1. Si(111), with one F on each top Si atom, etch step (*Si)3SiF + H2O(g) → (*Si)3Si(OH) + HF(g) (H2O replacing F), 1.15 nm² cell: HSE06-D3(BJ)//r²SCAN+rVV10 (remark: not checked against measurements) adsorption energy before reaction (negative if bound) -0.18 eV, reaction energy (from the separated reactants to the separated products) 0.22 eV, reaction energy (from the separated reactants to the adsorbed products, before desorption) 0.05 eV, desorption energy of the gaseous product 0.17 eV
2. silanol-terminated SiO₂(101) in the α-cristobalite structure, αOH = 4.9 OH/nm² (single silanols only), reaction O-H* + HfBr4 → O-HfBr3* + HBr (first ligand exchange), A = 1.63 nm² per surface cell: HSE06-D3(BJ)//r²SCAN+rVV10 (remark: not checked against measurements) adsorption energy before reaction (negative if bound) -1.22 eV, reaction energy (from the separated reactants to the separated products) -0.68 eV, reaction energy (from the separated reactants to the separated products, at the best site found) -0.74 eV, reaction energy (from the separated reactants to the adsorbed products, before desorption) -0.97 eV, desorption energy of the gaseous product 0.29 eV